A surface Ga atom (bonded to 3 O, and to Cl of the adsorbate; 1.2 Å below the adsorbate-free surface's top heavy atom) beside reacted SiHCl3 (split into Cl2HSi (on O) and Cl (on Ga)) on a-InGaZnO4 with OH coverage of 6.9 nm⁻² (adsorbed at a surface density of 0.86 × 10¹⁴ per cm²) was studied in r2SCAN ΔSCF on r2SCAN+rVV10 geometries (remark: its lab check passed, but had no case like this; one small patch, and a learned potential made the glass; the surface is metastable, as it has a lower form; its calibration, in a metal, may not carry over; other products may be lower), where its Ga 2p3/2 XPS binding energy referred to the vacuum level of the surface before adsorption and calibrated to a single measured peak equals 1122.49 eV.

the dipolar dissociation (DD) channel e⁻ + MgCl(NH2) → Cl⁻ + [Mg(NH2)]⁺ + e⁻ (gas phase) was studied in ωB97M-V//ωB97X-D3(BJ) (remark: not checked against measurements), where its thermochemical threshold at 0 K equals 8.34 eV.

Within transition-state theory on HSE06-D3(BJ)//r2SCAN+rVV10, bis(ethylcyclopentadienyl)ruthenium adsorbed on a full inhibitor layer of pyridine (bound by pyridine + H* → C5H6N*; 1.4 per nm²), less one molecule per cell, on amorphous TiO2 with 4.1 OH per nm² (1.46 nm² cell) (remark: not checked against measurements; one patch of a glass that a learned potential made; with estimated vibrations) is found to have an Ea(molecular desorption, 250 °C) in the Arrhenius rate law of 1.02 eV, a log10 of the molecular desorption rate constant in s⁻¹ at 150 °C of 6.1, a log10 of the molecular desorption rate constant in s⁻¹ at 250 °C of 8.4 and a log10 of the molecular desorption rate constant in s⁻¹ at 350 °C of 10.0.

Within r2SCAN+rVV10, germanium-doped Hf0.5Zr0.5O2 in the polar Pca2_1 phase, Ge on 6.25% of cation sites ((111) film, biaxial strain ε = -2%, one quasi-random cation arrangement in a Hf15Zr15Ge2O64 cell) is found to have a Born effective charge Z* of Ge (average) of 4.43 e, a Born effective charge Z* of Hf (average) of 5.23 e, a Born effective charge Z* of Zr (average) of 5.32 e and a Born effective charge Z* of O (average) of -2.61 e.

Within HISS, a Ga vacancy with added 3 H near the interface of amorphous Al2O3 on amorphous InGa3Zn2O8 (2.2 Å into the amorphous InGa3Zn2O8 from interface 1) (remark: one site in one model; a metastable level in HSE06; includes a wider rearrangement of the stack; the same calculation in HSE06 missed its lab check) is found to have a (+2/+1) charge transition level above the VBM of amorphous InGa3Zn2O8 of 2.40 eV and a (+1/0) charge transition level above the VBM of amorphous InGa3Zn2O8 of 1.20 eV.

Within PBE0-D3(BJ)//ωB97X-D3(BJ), the gas-phase dissociation SbH2Ph → SbH2 + Ph (remark: not checked against measurements) is found to have a BDE(0 K) of 2.74 eV.

Within RPBE//r2SCAN+rVV10, the reaction Al* + 3 F* + HNMe2(g) → Al vacancy + AlF2(NMe2)(g) + HF(g) at a top Al atom (originally bonded to 5 F) on AlF3 in the amorphous phase (1.39 nm² supercell) (remark: r2SCAN+rVV10 missed its lab check on which materials etch; one site of one small amorphous model) is found to have an overall reaction energy per removed atom of 3.35 eV.

A C atom (bonded to 2 H, C and Ru) of intact adsorbed (2,4-dimethylpentadienyl)(ethylcyclopentadienyl)ruthenium on hydroxylated (-111) surface of monoclinic HfO2 with 2.3 terminal and 2.3 bridging OH groups per nm² (adsorbed at a surface density of 0.76 × 10¹⁴ per cm²) was studied in PBEsol ΔSCF on r2SCAN+rVV10 geometries (remark: its lab check passed, but had no case like this), where its C 1s XPS binding energy referred to the vacuum level of the surface before adsorption and calibrated to a single measured peak equals 288.99 eV.

An In atom (bonded to 6 O; 3.06 Å from the defect) at interstitial H (charge -1; as a hydroxyl; nearest metals Ga at 2.7 Å, In at 2.7 Å, In at 2.8 Å, In at 2.9 Å and In at 3.1 Å) in amorphous In-Ga-Zn-O (In:Ga:Zn = 2:2:1) was studied in HSE06 on r2SCAN geometries (remark: such values missed their lab check, which had only other elements; a learned potential made the glass; metals trap two of the electrons, and in HSE06 such forms are almost never as stable as charge +1), where its quadrupole coupling constant C_Q of ¹¹⁵In equals 224 MHz.

the intrinsic fault in the (111) stacking of a random fcc Au0.917Ni0.083 alloy (local composition same as the bulk alloy (unsegregated)) was studied in DFT-r2SCAN (remark: rough), where its excess volume of the fault per unit area equals 0.05 Å.

An F atom (bonded to 3 Mo of the surface; one of 3 alike) of reacted NF3 (split into N (on Mo) and 3 × F (on Mo)) on adsorbate-free Mo (110) facet (adsorbed at a surface density of 0.89 × 10¹⁴ per cm²) was studied in RPBE ΔSCF on r2SCAN+rVV10 geometries (remark: not checked against measurements; other products may be lower), where its F 1s XPS chemical shift referenced to F bonded to N in the free NF3 molecule after addition of the adsorbate-free surface's work function equals -5.47 eV.

Within DFT-r2SCAN, Cr on Ru's site at the I2 stacking fault on (0001) in Ru (space group P63/mmc, hexagonal) is found to have a magnetic moment of Cr at the site nearest the fault plane of 2.36 μB and a magnetic moment of the chromium atom at a site remote from the fault plane of 1.86 μB.